First-principles data

DFT-HSE06 gives sulfur replacing oxygen (6-fold site) in La2CuO4 (space group Cmce) (sublattice concentration 1/16) a N(E) within ~0.4 eV of E_F of 0.098 states/eV per atom. PET-OMAD-S (machine-learned potential) gives a (100)-oriented surface of Rb2AgBiCl6 (space group I4/m) (7.3 Å thick) a γ_surf of 0.2 J/m2.